First-principles data

| formula | symmetry | theory | result |
|---|---|---|---|
| GaHg2LiSe4 | I-4 | r²SCAN+rVV10 | hole mass in the heaviest direction 0.85 mₑ; holes' distance to the next band at their edge 0.00 eV; electrons' least distance to the next band, among the states near their edge 1.93 eV; holes' least distance to the next band, among the states near their edge 0.00 eV |
| HoLiS2 | R-3m | r²SCAN+rVV10 | hole mass in the heaviest direction 2.21 mₑ; density-of-states mass of the holes 2.57 mₑ; holes' distance to the next band at their edge 0.22 eV; holes' least distance to the next band, among the states near their edge 0.06 eV |
| YBiO2Br2 | Pmma | r²SCAN+rVV10 | hole mass in the heaviest direction 4.23 mₑ; holes' distance to the next band at their edge 0.14 eV; electrons' least distance to the next band, among the states near their edge 0.08 eV; holes' least distance to the next band, among the states near their edge 0.00 eV; mean mass of the heavier carrier 1.08 mₑ; ratio of the heavier carrier's mean mass to the lighter one's 1.74 |
| Br3GeLi | R3c | r²SCAN+rVV10 | hole mass in the heaviest direction 0.82 mₑ; holes' distance to the next band at their edge 0.86 eV; electrons' least distance to the next band, among the states near their edge 0.00 eV; holes' least distance to the next band, among the states near their edge 0.67 eV; distance from the electrons' edge to the other spin's 0.00 eV; distance from the holes' edge to the other spin's 0.00 eV |